With DFT (r2SCAN), we obtain for the Nb6InSb(100) surface in #200 (Nb2Sb-terminated, with Nb beneath) an E_vac − EF of 4.04 eV.
With DFT (r2SCAN), we obtain for the CoV2S4(100) surface in #12 (S-terminated, with S and V beneath) an E_vac − EF of 6.15 eV.
With DFT (r2SCAN), we obtain for the (010) surface of TiV7O12 in P1 (ending in 1.5 O (out of 2 O) over 2 O, 2 V and Ti) an E_vac − EF of 4.66 eV.
With DFT (r2SCAN), we obtain for the (10-11) surface of Zr2InN in P63/mmc (ending in half a plane of N over In) an E_vac − EF of 3.81 eV.
With DFT (r2SCAN), we obtain for the A15 V3Au(111) surface (terminated by 3 V, with Au beneath) an E_vac − EF of 3.89 eV.
With DFT (r2SCAN), we obtain for the Sr3Ir4In4(110) surface in #217 (Ir-terminated, with SrIr2In2 beneath) an E_vac − EF of 3.86 eV.
With DFT (r2SCAN), we obtain for the KHg2-type SrAl2(011) surface (Sr-terminated, with Al beneath) an E_vac − EF of 2.73 eV.
With DFT (r2SCAN), we obtain for the Zr5MnSb3(0001) surface in #189 (terminated by a half-occupied layer of Zr, with Zr3Sb3 beneath) an E_vac − EF of 3.21 eV.